RPBE//r²SCAN+rVV10 predicts that the etch step (*Si)3CH + F2(g) → (*Si)2CHF + *SiF (F2 breaking the C-Si back bond) on 4H-SiC(000-1) with a single hydrogen atom chemisorbed on each first-layer C atom (0.98 nm² cell) (remark: not checked against measurements; on the hexagonally stacked one of this polytype's two terraces) has a product energy minus the sum of the isolated reactant energies of -1.32 eV. LDA predicts that a monolayer of SnS-type Sn2SSe whose upper sublayer holds Sn and S and whose lower sublayer holds Sn and Se (in a form with the polar displacement along the diagonal, on its own relaxed lattice) (remark: not checked against measurements) has a relative energy (polar phase set to zero) of 2.56 meV per 4-atom cell. LAK on r²SCAN geometries predicts that heavily Zr-doped GaN (P6₃mc) at a doping level of 6.1×10²⁰ cm⁻³ (1.39% of Ga replaced) (periodic array of neutral dopants, at the undoped r2SCAN lattice, no spin-orbit coupling) (remark: not checked against measurements) has a doped-to-undoped band velocity ratio at the Fermi surface, corrected for supercell band folding of 0.98, a fraction of spectral weight remaining in the unfolded band at the Fermi surface (FS) of 97 %, a zirconium admixture in the band at the Fermi energy of 1.2 % and a fraction of the band on the replaced host atom prior to doping, at the Fermi surface of 0.5 %. r²SCAN+rVV10//rev-vdW-DF2 gives the reaction Rh(EtCp)(chd)* → Rh(chd)* + (EtCp)* on Rh(111) precovered with 10.2 H per nm² (1.57 nm² cell, chd: 1,3-cyclohexadiene) (remark: the same calculation in rev-vdW-DF2 missed its lab check on clean surfaces' barriers; any barrier to entering the layer is left out; DFT didn't follow the whole path; the saddle is mainly another motion than the bond's breaking; the slab's lower magnetic state isn't used) an E_TS − E(gas-phase reactant) of -1.22 eV.